Compound	Symmetry	Case	Functional	Remark	Result
cadmium telluride	F-43m, No. 216	fully relaxed (001)[110] shear deformation	r2SCAN	-	strain energy at 36.8% shear strain 245.6 meV atom⁻¹; strain energy at 38.5% shear strain 256.4 meV atom⁻¹
cobalt aluminide	Pm-3m, No. 221	[110] compression with full transverse and shear relaxation	r2SCAN	run without spin, though a magnetic state lies lower at the highest stress	strain energy at 12% compressive strain 176.2 meV atom⁻¹; strain energy at 13% compressive strain 202.0 meV atom⁻¹; strain energy at 14% compressive strain 227.3 meV atom⁻¹
NbAl3	I4/mmm	D022 structure, in shear on (001) along [010], other stresses relaxed	r2SCAN	-	strain energy at 21% shear strain 217.8 meV atom⁻¹
gallium antimonide	F-43m, No. 216	fully relaxed (111)[11-2] shear deformation	r2SCAN	-	strain energy at 21% shear strain 89.4 meV atom⁻¹; strain energy at 24.5% shear strain 115.4 meV atom⁻¹; strain energy at 28% shear strain 142.1 meV atom⁻¹; strain energy at 31.5% shear strain 169.2 meV atom⁻¹; strain energy at 35% shear strain 195.9 meV atom⁻¹
Si2N2O	Cmc21	sinoite structure, axes c < b < a, in shear on (100) along [001], other stresses relaxed	r2SCAN	-	strain energy at 1.4% shear strain 0.5 meV atom⁻¹; strain energy at 3.5% shear strain 2.9 meV atom⁻¹; strain energy at 7% shear strain 11.7 meV atom⁻¹; strain energy at 10.5% shear strain 26.3 meV atom⁻¹; strain energy at 14% shear strain 46.9 meV atom⁻¹; strain energy at 17.5% shear strain 73.6 meV atom⁻¹
zirconium trialuminide	I4/mmm, No. 139	D0_23, relaxed (010)[100] shear	r2SCAN	-	strain energy at 1.4% shear strain 1.2 meV atom⁻¹; strain energy at 3.5% shear strain 7.3 meV atom⁻¹; strain energy at 7% shear strain 28.9 meV atom⁻¹; strain energy at 10.5% shear strain 63.5 meV atom⁻¹; strain energy at 14% shear strain 109.2 meV atom⁻¹; strain energy at 17.5% shear strain 163.7 meV atom⁻¹
zinc telluride	F-43m, No. 216	under uniaxial tension along [100], all other stress components relaxed	r2SCAN	-	deformation energy ΔE at 1% strain in tension 0.4 meV atom⁻¹; deformation energy ΔE at 2.5% strain in tension 2.6 meV atom⁻¹; deformation energy ΔE at 5% strain in tension 10.5 meV atom⁻¹; deformation energy ΔE at 7.5% strain in tension 23.8 meV atom⁻¹; deformation energy ΔE at 10% strain in tension 42.5 meV atom⁻¹; deformation energy ΔE at 12.5% strain in tension 66.7 meV atom⁻¹
aluminum arsenide	F-43m, No. 216	strained along the (100) plane normal, no lateral cell relaxation	r2SCAN	-	deformation energy ΔE at 18% strain in tension 240.0 meV atom⁻¹; deformation energy ΔE at 21% strain in tension 318.6 meV atom⁻¹; deformation energy ΔE at 24% strain in tension 405.2 meV atom⁻¹; deformation energy ΔE at 27% strain in tension 498.5 meV atom⁻¹; deformation energy ΔE at 30% strain in tension 597.4 meV atom⁻¹; deformation energy ΔE at 33% strain in tension 700.4 meV atom⁻¹
TiAl	P4/mmm	L10 structure, in biaxial tension in (100), equal strains in the plane, free along its normal	r2SCAN	run without spin, though a magnetic state lies lower at the highest stress	elastic strain energy per atom under a biaxial strain of 10% 125.3 meV atom⁻¹; elastic strain energy per atom under a biaxial strain of 10.5% 135.0 meV atom⁻¹; elastic strain energy per atom under a biaxial strain of 11% 144.2 meV atom⁻¹; elastic strain energy per atom under a biaxial strain of 12% 159.6 meV atom⁻¹
silicon nitride	P31c, No. 159	α-Si3N4 structure type, shear on the (0001) plane along [11-20], all other stress components relaxed	r2SCAN	the indices depend on the axes' setting, which may be turned 180° about c from the usual one	strain energy at 38.5% shear strain 688.8 meV atom⁻¹
hafnia	Pca2_1, No. 29	polar o-phase (b < c < a setting), (001)[100] shear, remaining stresses relaxed	r2SCAN	past the peak, where the crystal may have given way	strain energy at 7.9% shear strain 18.8 meV atom⁻¹
niobium disilicide	P6_222, No. 180	C40, [01-10](0001) shear, all other σij = 0	r2SCAN	-	strain energy at 19.7% shear strain 231.3 meV atom⁻¹; strain energy at 20.4% shear strain 245.2 meV atom⁻¹; strain energy at 21% shear strain 257.5 meV atom⁻¹; strain energy at 21.4% shear strain 264.7 meV atom⁻¹; strain energy at 21.9% shear strain 272.5 meV atom⁻¹; strain energy at 22.8% shear strain 285.8 meV atom⁻¹